DFT results

Task: estimate the PBEsol result for HgCd3S2Se2 [P3m1] (+1% biaxial strain in the (0001) plane).
Answer: strain-induced change in total energy 1.275 meV/atom and average of the two in-plane principal stresses (tension taken as positive) 0.882 GPa

Q: What does PBEsol give for ReThB4 [Cmmm] ((001) in-plane biaxial strain of +2%)?
A: The cell volume per atom is 11.2 Å^3/atom.